Simulation summary

the reaction Ni(acac)2* → Ni(acac)* + acac* on Ni(111), acac: acetylacetonate; harmonic transition-state theory on r2SCAN+rVV10//rev-vdW-DF2 (remark: the same calculation in rev-vdW-DF2 missed its lab check on barriers; its magnetic state may differ from rev-vdW-DF2's; close to its periodic image, so may depend on the cell's size; no saddle, and the path may rise further); log10(k_1/s⁻¹), forward step, T = 200 °C: 9.7; log10(k_1/s⁻¹), forward step, T = 300 °C: 10.5; log10(k_1/s⁻¹), forward step, T = 400 °C: 11.0
IrF6* + H* -> IrF5* + HF* on Ir (211); harmonic transition-state theory on RPBE//rev-vdW-DF2 (remark: only an estimate, as no saddle converged); log10(k_f/s⁻¹) at 200 °C, per site at unit coverages: 1.1; log10(k_f/s⁻¹) at 300 °C, per site at unit coverages: 3.5; log10(k_f/s⁻¹) at 400 °C, per site at unit coverages: 5.1; log10 of the site-normalized backward rate constant in s⁻¹ at unit coverages, 300 °C: -0.7
dissociation of adsorbed C2H2 into CHC* and H* on Si-terminated TaSi2(10-12); harmonic transition-state theory on optB88-vdW//rev-vdW-DF2 (remark: the same calculation in rev-vdW-DF2 missed its lab check on barriers); log10(k_1/s⁻¹), forward step, T = 200 °C: 4.0; log10(k_1/s⁻¹), forward step, T = 300 °C: 5.6; log10(k_1/s⁻¹), forward step, T = 400 °C: 6.8; log10 of the site-normalized backward rate constant in s⁻¹ at unit coverages, 300 °C: 4.2; log10 γ at 300 °C, γ = reaction probability per gas-surface collision: 0.0
the reaction Rh(CH2CHCH2)(CO)* → Rh(CH2CHCH2)* + CO* on Al/Rh-terminated RhAl(110); harmonic transition-state theory on optB88-vdW//rev-vdW-DF2 (remark: the same calculation in rev-vdW-DF2 missed its lab check on barriers); log10(k_1/s⁻¹), forward step, T = 200 °C: 4.8; log10(k_1/s⁻¹), forward step, T = 300 °C: 6.2; log10(k_1/s⁻¹), forward step, T = 400 °C: 7.1; log10 of the site-normalized backward rate constant in s⁻¹ at unit coverages, 300 °C: 8.8
reaction Mo((CH3)3CNH)(NH2)* → Mo((CH3)3CN)(NH2)* + H* on Mo/N-terminated β-Mo2N(001); harmonic transition-state theory on optB88-vdW//rev-vdW-DF2 (remark: the same calculation in rev-vdW-DF2 missed its lab check on barriers; the program warned about an electronic state; the barrier may be too low, as DFT didn't follow the whole path); log10(k_1/s⁻¹), forward step, T = 200 °C: 4.2; log10(k_1/s⁻¹), forward step, T = 300 °C: 5.9; log10(k_1/s⁻¹), forward step, T = 400 °C: 7.0; log10 of the site-normalized backward rate constant in s⁻¹ at unit coverages, 300 °C: 0.2
SiFN(CH3)2(ads) → SiN(CH3)2(ads) + F(ads) on hexagonal MoSi2(10-11) (Si termination); harmonic transition-state theory on optB88-vdW//rev-vdW-DF2 (remark: the same calculation in rev-vdW-DF2 missed its lab check on barriers); log10(k_1/s⁻¹), forward step, T = 200 °C: 5.5; log10(k_1/s⁻¹), forward step, T = 300 °C: 7.0; log10(k_1/s⁻¹), forward step, T = 400 °C: 8.1; log10 of the site-normalized backward rate constant in s⁻¹ at unit coverages, 300 °C: 6.4
dissociation of adsorbed COOH into adsorbed CO and OH on the Si-terminated (112) surface of tetragonal WSi2; harmonic transition-state theory on rev-vdW-DF2 (remark: this method missed its lab check on barriers); log10(k_1/s⁻¹), forward step, T = 200 °C: 5.7; log10(k_1/s⁻¹), forward step, T = 300 °C: 7.2; log10(k_1/s⁻¹), forward step, T = 400 °C: 8.3; log10 of the site-normalized backward rate constant in s⁻¹ at unit coverages, 300 °C: -1.3
reaction C2H4* → 2 CH2* on Al-terminated θ-CuAl2(001); harmonic transition-state theory on RPBE//rev-vdW-DF2 (remark: the surface itself rearranges); log10(k_1/s⁻¹), forward step, T = 200 °C: -5.4; log10(k_1/s⁻¹), forward step, T = 300 °C: -2.1; log10(k_1/s⁻¹), forward step, T = 400 °C: 0.2; log10 of the site-normalized backward rate constant in s⁻¹ at unit coverages, 300 °C: -8.1; log10 γ at 300 °C, γ = reaction probability per gas-surface collision: -13.1
surface-mediated loss of the CH3CH(CH3)NCHCHNC(CH3)CH3 ligand, Co(CH3CH(CH3)NCHCHNC(CH3)CH3)* → Co* + CH3CH(CH3)NCHCHNC(CH3)CH3*, on Al/Co-terminated CoAl(110); harmonic transition-state theory on rev-vdW-DF2 (remark: this method missed its lab check on barriers; the saddle has no imaginary mode on a rigid slab; the program warned about an electronic state); log10(k_1/s⁻¹), forward step, T = 200 °C: 1.7; log10(k_1/s⁻¹), forward step, T = 300 °C: 3.6; log10(k_1/s⁻¹), forward step, T = 400 °C: 5.0
Ta(CH3O)(NH3)* decomposition to Ta(CH3O)* and NH3* over the N-terminated (10-11) facet of epsilon-TaN; harmonic transition-state theory on RPBE//rev-vdW-DF2; log10(k_1/s⁻¹), forward step, T = 200 °C: 6.2; log10(k_1/s⁻¹), forward step, T = 300 °C: 7.4; log10(k_1/s⁻¹), forward step, T = 400 °C: 8.3; log10 of the site-normalized backward rate constant in s⁻¹ at unit coverages, 300 °C: 2.7
*MoOCl4 → *MoOCl3 + *Cl on Mo(110) predosed with boron to 23.2 atoms nm⁻², simulation cell of 1.12 nm² in the surface plane; harmonic transition-state theory on r2SCAN+rVV10//rev-vdW-DF2 (remark: the same calculation in rev-vdW-DF2 missed its lab check on clean surfaces' barriers; an adsorbed state may be short-lived); log10(k_1/s⁻¹), forward step, T = 200 °C: 9.6; log10(k_1/s⁻¹), forward step, T = 300 °C: 10.1; log10(k_1/s⁻¹), forward step, T = 400 °C: 10.4
the reaction CF3C(O)O* → CF3CO* + O* on Ru(0001); harmonic transition-state theory on optB88-vdW//rev-vdW-DF2 (remark: the same calculation in rev-vdW-DF2 missed its lab check on barriers); log10(k_1/s⁻¹), forward step, T = 200 °C: 5.1; log10(k_1/s⁻¹), forward step, T = 300 °C: 6.4; log10(k_1/s⁻¹), forward step, T = 400 °C: 7.4; log10 of the site-normalized backward rate constant in s⁻¹ at unit coverages, 300 °C: 2.5
dissociation step c-CH(SiH3)CHCHCHCH(ad) → c-C5H5(ad) + SiH3(ad) on the Si-terminated (011) facet of PtSi (axis convention b < a < c); harmonic transition-state theory on rev-vdW-DF2 (remark: this method missed its lab check on barriers); log10(k_1/s⁻¹), forward step, T = 200 °C: -2.3; log10(k_1/s⁻¹), forward step, T = 300 °C: 0.5; log10(k_1/s⁻¹), forward step, T = 400 °C: 2.4; log10 of the site-normalized backward rate constant in s⁻¹ at unit coverages, 300 °C: -1.2; log10 γ at 300 °C, γ = reaction probability per gas-surface collision: -0.9
bond scission of adsorbed Ta(CH3O)3 that gives Ta(CH3O)2* and CH3O* on the Al-terminated (110) surface of Al3Ta; harmonic transition-state theory on r2SCAN+rVV10//rev-vdW-DF2 (remark: the same calculation in rev-vdW-DF2 missed its lab check on barriers); log10(k_1/s⁻¹), forward step, T = 200 °C: 4.3; log10(k_1/s⁻¹), forward step, T = 300 °C: 5.9; log10(k_1/s⁻¹), forward step, T = 400 °C: 7.0; log10 of the site-normalized backward rate constant in s⁻¹ at unit coverages, 300 °C: 8.4
C–O bond scission in cyclo[CH(O)CHCHCHCH]* to give C5H5* and O* on Co(0001); harmonic transition-state theory on r2SCAN+rVV10//rev-vdW-DF2 (remark: the same calculation in rev-vdW-DF2 missed its lab check on barriers); log10(k_1/s⁻¹), forward step, T = 200 °C: 5.1; log10(k_1/s⁻¹), forward step, T = 300 °C: 6.5; log10(k_1/s⁻¹), forward step, T = 400 °C: 7.6; log10 of the site-normalized backward rate constant in s⁻¹ at unit coverages, 300 °C: -0.8
reaction cyclo[C(CH2CH3)(SiCl)CHCHCHCH]* → cyclo[C(CH2CH3)(Si)CHCHCHCH]* + Cl* on Ni/Si-terminated NiSi(010) (axes b < a < c); harmonic transition-state theory on rev-vdW-DF2 (remark: this method missed its lab check on barriers); log10(k_1/s⁻¹), forward step, T = 200 °C: 9.8; log10(k_1/s⁻¹), forward step, T = 300 °C: 10.3; log10(k_1/s⁻¹), forward step, T = 400 °C: 10.7; log10 of the site-normalized backward rate constant in s⁻¹ at unit coverages, 300 °C: 9.7
the reaction CH2* → CH* + H* on Si-terminated ZrSi2(021) (axes c < a < b); harmonic transition-state theory on optB88-vdW//rev-vdW-DF2 (remark: the same calculation in rev-vdW-DF2 missed its lab check on barriers); log10(k_1/s⁻¹), forward step, T = 200 °C: 5.2; log10(k_1/s⁻¹), forward step, T = 300 °C: 6.6; log10(k_1/s⁻¹), forward step, T = 400 °C: 7.5; log10 of the site-normalized backward rate constant in s⁻¹ at unit coverages, 300 °C: 3.2
Si(CH3)3* fragmentation step giving Si(CH3)2* + CH3* on an W(110) slab; harmonic transition-state theory on r2SCAN+rVV10//rev-vdW-DF2 (remark: the same calculation in rev-vdW-DF2 missed its lab check on barriers); log10(k_1/s⁻¹), forward step, T = 200 °C: 7.9; log10(k_1/s⁻¹), forward step, T = 300 °C: 8.8; log10(k_1/s⁻¹), forward step, T = 400 °C: 9.5; log10 of the site-normalized backward rate constant in s⁻¹ at unit coverages, 300 °C: 2.6
the reaction Al(Me-amd)(CH3)2* → Al(Me-amd)(CH3)* + CH3* on Cu(111), Me-amd: N,N'-dimethylacetamidinate; harmonic transition-state theory on optB88-vdW//rev-vdW-DF2 (remark: the same calculation in rev-vdW-DF2 missed its lab check on barriers); log10(k_1/s⁻¹), forward step, T = 200 °C: 9.3; log10(k_1/s⁻¹), forward step, T = 300 °C: 10.0; log10(k_1/s⁻¹), forward step, T = 400 °C: 10.5; log10 of the site-normalized backward rate constant in s⁻¹ at unit coverages, 300 °C: 7.6; log10 γ at 300 °C, γ = reaction probability per gas-surface collision: -1.6
Al(N(CH3)2)2Cl* → Al(N(CH3)2)Cl* + N(CH3)2* on the Al/Sc-terminated Al3Sc(111) surface; harmonic transition-state theory on r2SCAN+rVV10//rev-vdW-DF2 (remark: the same calculation in rev-vdW-DF2 missed its lab check on barriers); log10(k_1/s⁻¹), forward step, T = 200 °C: 6.2; log10(k_1/s⁻¹), forward step, T = 300 °C: 7.4; log10(k_1/s⁻¹), forward step, T = 400 °C: 8.3; log10 of the site-normalized backward rate constant in s⁻¹ at unit coverages, 300 °C: 7.6; log10 γ at 300 °C, γ = reaction probability per gas-surface collision: 0.0
AlI3* dissociation to AlI2* and I* on the Al/Ni-terminated NiAl(110) surface at a preadsorbed Al coverage of 12.8 nm⁻², simulation cell of 0.94 nm² in the surface plane; harmonic transition-state theory on RPBE//rev-vdW-DF2 (remark: may be too fast, as any rise to the separated fragments isn't counted); log10(k_1/s⁻¹), forward step, T = 200 °C: 10.4; log10(k_1/s⁻¹), forward step, T = 300 °C: 10.8; log10(k_1/s⁻¹), forward step, T = 400 °C: 11.1; log10 γ at 300 °C, γ = reaction probability per gas-surface collision: 0.0
SiCH3* + H* → CH4* + Si* on NbSi2 (10-12), Si-terminated surface; harmonic transition-state theory on RPBE//rev-vdW-DF2; log10(k_f/s⁻¹) at 200 °C, per site at unit coverages: -10.1; log10(k_f/s⁻¹) at 300 °C, per site at unit coverages: -6.0; log10(k_f/s⁻¹) at 400 °C, per site at unit coverages: -3.1; log10 of the site-normalized backward rate constant in s⁻¹ at unit coverages, 300 °C: -4.6
the reaction SiI2CH3* → CH3* + SiI2* on Si-terminated C54-TiSi2(111); harmonic transition-state theory on rev-vdW-DF2 (remark: this method missed its lab check on barriers); log10(k_1/s⁻¹), forward step, T = 200 °C: 2.5; log10(k_1/s⁻¹), forward step, T = 300 °C: 4.3; log10(k_1/s⁻¹), forward step, T = 400 °C: 5.5; log10 of the site-normalized backward rate constant in s⁻¹ at unit coverages, 300 °C: 7.0
reaction Ru(chd)(CO)3* → Ru(chd)(CO)2* + CO* on Ru/Si-terminated CsCl-type RuSi(110) precovered with 12.9 Si per nm², 1.7 nm² cell, chd: 1,3-cyclohexadiene; harmonic transition-state theory on optB88-vdW//rev-vdW-DF2 (remark: the same calculation in rev-vdW-DF2 missed its lab check on clean surfaces' barriers; may be too fast, as any rise to the separated fragments isn't counted); log10(k_1/s⁻¹), forward step, T = 200 °C: 0.5; log10(k_1/s⁻¹), forward step, T = 300 °C: 2.3; log10(k_1/s⁻¹), forward step, T = 400 °C: 3.7; log10 γ at 300 °C, γ = reaction probability per gas-surface collision: -7.9
the reaction CFO* → CF* + O* on Rh(211); harmonic transition-state theory on r2SCAN+rVV10//rev-vdW-DF2 (remark: the same calculation in rev-vdW-DF2 missed its lab check on barriers; the slab's lower magnetic state isn't used); log10(k_1/s⁻¹), forward step, T = 200 °C: 0.2; log10(k_1/s⁻¹), forward step, T = 300 °C: 2.3; log10(k_1/s⁻¹), forward step, T = 400 °C: 3.8; log10 of the site-normalized backward rate constant in s⁻¹ at unit coverages, 300 °C: 1.6
scission of AlHI2* into AlHI* and I* on γ-TiAl(110) terminated by Al; harmonic transition-state theory on optB88-vdW//rev-vdW-DF2 (remark: the same calculation in rev-vdW-DF2 missed its lab check on barriers); log10(k_1/s⁻¹), forward step, T = 200 °C: 10.2; log10(k_1/s⁻¹), forward step, T = 300 °C: 10.6; log10(k_1/s⁻¹), forward step, T = 400 °C: 10.9; log10 of the site-normalized backward rate constant in s⁻¹ at unit coverages, 300 °C: 12.2; log10 γ at 300 °C, γ = reaction probability per gas-surface collision: 0.0
the reaction SiH2CH2CHCH2* → CH2CHCH2* + SiH2* on Si-terminated MnP-type RhSi(011) (axes b < a < c); harmonic transition-state theory on r2SCAN+rVV10//rev-vdW-DF2 (remark: the same calculation in rev-vdW-DF2 missed its lab check on barriers; no saddle, as the path falls straight to the products); log10(k_1/s⁻¹), forward step, T = 200 °C: 8.5; log10(k_1/s⁻¹), forward step, T = 300 °C: 9.5; log10(k_1/s⁻¹), forward step, T = 400 °C: 10.2; log10 of the site-normalized backward rate constant in s⁻¹ at unit coverages, 300 °C: 9.0
Al(CH3)3F* + IrF5* -> Al(CH3)2F* + Ir(CH3)F5* on Al/Ir-terminated IrAl (110); harmonic transition-state theory on optB88-vdW//rev-vdW-DF2 (remark: the same calculation in rev-vdW-DF2 missed its lab check on barriers; probably too high; only an estimate, as no saddle converged); log10(k_f/s⁻¹) at 200 °C, per site at unit coverages: -3.5; log10(k_f/s⁻¹) at 300 °C, per site at unit coverages: -0.4; log10(k_f/s⁻¹) at 400 °C, per site at unit coverages: 1.8; log10 of the site-normalized backward rate constant in s⁻¹ at unit coverages, 300 °C: 4.7
dissociation of adsorbed (CH3)3CNH into (CH3)3CN* and H* on Si-terminated Mo3Si(110); harmonic transition-state theory on optB88-vdW//rev-vdW-DF2 (remark: the same calculation in rev-vdW-DF2 missed its lab check on barriers); log10(k_1/s⁻¹), forward step, T = 200 °C: 1.9; log10(k_1/s⁻¹), forward step, T = 300 °C: 3.9; log10(k_1/s⁻¹), forward step, T = 400 °C: 5.3; log10 of the site-normalized backward rate constant in s⁻¹ at unit coverages, 300 °C: 5.0
decomposition of adsorbed SiCl4 to adsorbed SiCl3 and adsorbed Cl on silicon-terminated TiSi(210) (indexed with b < c < a); harmonic transition-state theory on optB88-vdW//rev-vdW-DF2 (remark: the same calculation in rev-vdW-DF2 missed its lab check on barriers); log10(k_1/s⁻¹), forward step, T = 200 °C: 8.7; log10(k_1/s⁻¹), forward step, T = 300 °C: 9.3; log10(k_1/s⁻¹), forward step, T = 400 °C: 9.8; log10 of the site-normalized backward rate constant in s⁻¹ at unit coverages, 300 °C: -6.0; log10 γ at 300 °C, γ = reaction probability per gas-surface collision: -1.1